Ruddlesden-Popper-type Sr₄Ti₃O₁₀ with 1 La and 1 Sc substituting for Sr and Ti, respectively, per 2 formula units, lowest-energy configuration found, zero stress, space group P1 by DD-PBE0 on r²SCAN+rVV10 geometries (remark: not checked against measurements; the Ruddlesden-Popper cell can't hold tilts that may lower it) → computed band gap 3.6 eV
originally bare β-Si₃N₄(101̄0) where 2 N were replaced by 3 O at 0.8 per nm², recoil ejection of SiO from the surface, E_kick = 14.74 eV away from the surface along its normal, on SiO as a whole incl. bridging ligands, single run, 3 Si-N and 1 O-Si anchoring bonds, Si 1.21 Å below the topmost atom, 1.32 nm² cell, 0 K by r²SCAN molecular dynamics → SiO restoring force (t = 6.9 fs) 9.07 eV/Å, SiO restoring force (t = 15.03 fs) 8.85 eV/Å, SiO restoring force (t = 25.76 fs) 4.82 eV/Å, SiO restoring force (t = 41.68 fs) 2.18 eV/Å, SiO restoring force (t = 62.26 fs) 0.23 eV/Å, SiO restoring force (t = 84.2 fs) -0.06 eV/Å
corundum (Al₂O₃), Hf_Al-v_Al pair, charge -1, spin 1/2, about C1 symmetry, nucleus: Al with 6 O at 1.88 to 1.94 Å, part of the defect, 3.66 Å from the atom with the most spin by PBEsol on HSE06 geometries (remark: the isotropic part lacks core polarization) → isotropic hyperfine parameter a for ²⁷Al -0.75 MHz, ²⁷Al dipolar hyperfine coupling b (A_∥ = a_iso + 2b) 0.28 MHz
AlN(101̄0) with 1 ML NH₂ atop surface Al and 1 ML H atop surface N (one per site), band of the symmetric Hf-N stretch of NH2 bonded to Hf (one mode per cell) at the reacting site after the step N-H* + N-Hf(NH2)3* → (N)2Hf(NH2)2* + NH3 (earlier: HfCl4 binds at N-H and loses Cl as HCl, then NH3 replaces the grafted group's Cl with NH2, releasing HCl (three times)), A_cell = 0.9 nm² by r²SCAN+rVV10 (remark: the product may have lower forms; less sure, as it couples to atoms that were held) → harmonic vibrational wavenumber ν̃ 574 cm⁻¹, harmonic frequency of the deuterated isotopologue (D replacing H) 539 cm⁻¹
hydroxylated β-Ga2O3(010), with 5.8 terminal OH and 5.8 bridging OH per nm², C atom (in C9H24HfN3; bonded to 3 H and N; one of 3 alike) of the adsorbed product of the step O-H* + Hf(NEtMe)4 → O-Hf(NEtMe)3* + HNEtMe, coverage 0.73 per nm² by r²SCAN ΔSCF on r²SCAN+rVV10 geometries (remark: not checked against measurements; the product may have lower forms) → carbon 1s core-electron binding-energy shift relative to C bonded to 3 H and N in gaseous Hf(NEtMe)4, averaged over 4 such atoms -1.01 eV, initial-state component of the C 1s core-level shift (CLS) with respect to C bonded to 3 H and N in the free Hf(NEtMe)4 molecule, averaged over the 4 such atoms -0.35 eV, C 1s core-level shift, final-state (screening) term, referenced to the average over 4 C bound to 3 H and N in gaseous TEMAH -0.66 eV
Mo₃Al (No. 223), Be_Al center by RPBE on r²SCAN geometries (remark: not checked against measurements) → defect formation energy of dissolved Be, chemical potentials fixed by bulk Be and bulk Al 0.81 eV
trivalent silicon center (three Si-Si back bonds) plus added chlorine near the (001) Si/Si₂N₂O boundary, 1.0 angstroms inside the silicon from interface 2 by HISS (remark: one site in one model; shallow levels aren't counted; a lower structure may be missing) → stable charge state throughout the Si band gap 0.00 e
isolated Co adatom on Co(0001) carrying one O atom per four surface atoms by transition-state theory on r²SCAN+rVV10 (remark: not checked against measurements; the added element's arrangement is assumed; the prefactor is assumed, and may be tenfold off) → single-path hopping rate in the most favorable direction at 25 °C 15 s⁻¹, single-path hopping rate in the most favorable direction at 100 °C 4000 s⁻¹, single-path hopping rate in the most favorable direction at 250 °C 2.6e+06 s⁻¹, single-path hopping rate in the most favorable direction at 400 °C 9.9e+07 s⁻¹
amorphous In-Ga-Zn oxide (In:Ga:Zn = 1:2:1), In atom (with a share of the trapped electrons; neighbours O at 2.12, 2.15, 2.18 and 2.44 Å; nearest metal In at 2.84 Å; 4.49 Å from the defect) at interstitial H (charge -1; as a hydroxyl; nearest metals Ga at 2.3 Å, Ga at 2.3 Å, Zn at 2.8 Å, Zn at 3.0 Å and In at 3.0 Å) by HSE06 ΔSCF on r²SCAN geometries (remark: not checked against measurements; a learned potential made the glass; metals trap two of the electrons, and in HSE06 such forms are almost never as stable as charge +1; includes a lasting rearrangement of the glass; without the cell's charged background, about 0.2 eV higher per unit of positive charge) → In 3d XPS binding energy shift vs. the mean over In atoms in the defect-free film -0.34 eV
MgO, Pb_Mg center, 1×10²⁰ cm⁻³ of defects in the +2 charge state, neglecting phonon-carrier scattering by HSE06 (partly with r²SCAN force constants) + T-matrix and Boltzmann transport (remark: the same calculation in r2SCAN missed its lab check on dopants that give free carriers; the defect's scattering is probably a little low) → average rate of phonon scattering by defects at 2 THz 8.8 ns⁻¹, average rate of phonon scattering by defects at 3 THz 150 ns⁻¹, average rate of phonon scattering by defects at 4 THz 450 ns⁻¹, average rate of phonon scattering by defects at 6 THz 97 ns⁻¹, average rate of phonon scattering by defects at 8 THz 96 ns⁻¹, average rate of phonon scattering by defects at 12 THz 210 ns⁻¹
CH₂(ads) on C₆H₆-precovered Mo(110) with a C₆H₆ areal density of 1.7 × 10^14 cm⁻², lateral cell area: 1.75 nm² by RPBE//rev-vdW-DF2 (remark: the same calculation in rev-vdW-DF2 missed its lab check on clean surfaces; the clean surface's cell may differ in width) → weakening of adsorption relative to the clean surface (positive if weaker) 0.12 eV
monoclinic HfO₂, Zr_Hf-Cuᵢ pair, global-minimum configuration found for each charge state by DD-r²SCAN (remark: not checked against measurements) → relaxation volume for q = +1, E_F at the VBM 6.1 Å3, defect relaxation volume in charge state +1 at E_F = E_CBM 7.3 Å3, rate of change of the formation energy with equibiaxial tensile strain in (001), charge +1, Fermi level at the top of the valence band -112 meV/%, strain coefficient of the formation energy for uniaxial stress along [100], tension positive, charge state q = +1, E_F = VBM -11 meV/%